Computed values

compound & case & functional & remark & minimum O–Al bond length [Å] & longest O–Al bond [Å] & interatomic distance of the O-Al bond (substrate to adsorbate) [Å] & length of the hydrogen bond accepted from oxygen, measured between H and the acceptor [Å] \\
\hline
hydroxylated α-Al$_{2}$O$_{3}$ (0001) facet with bridge-bonded OH at a surface concentration of 15.3/nm² & surface O atom (bonded to 2 Al, and to Al of the adsorbate; accepting an H bond from O; level with the adsorbate-free surface's top heavy atom) beside the adsorbed product of the step O-AlMe2* + H2O2 → O-AlMe(OMe)* + H2O (earlier: AlMe3 monomer binds at O-H and loses Me as CH4), adsorbate coverage of 0.73 per nm² & r2SCAN+rVV10 & the product may have lower forms & 1.80 & 1.89 & 1.77 & 2.26 \\